We ran PBEsol on ZnCdGaAl3O8 (#160) (under biaxial strain of -0.75% in the (0001) plane) and found that its orientationally averaged effective hole mass (harmonic average) is 0.946 m_e, its strain-induced change in total energy is 1.272 meV/atom and its mean biaxial stress (tension positive) is -2.670 GPa.

We ran LDA on MgZn3O4 (#6) (shear strain of +1.5% between the [100] and [001] directions) and found that its orientationally averaged effective hole mass (harmonic average) is 0.606 m_e, its strain-induced change in total energy is 0.311 meV/atom and its shear stress is 0.579 GPa.

When AlInGa4P4As2 (#8) (under biaxial strain of +1% in the (100) plane) is calculated with r²SCAN, the orientationally averaged effective hole mass (harmonic average) is 0.225 m_e.

When cubic perovskite BaTiO3 is calculated with PW91 (remark: doubtful), the orientationally averaged effective hole mass (harmonic average) is 1.165 m_e.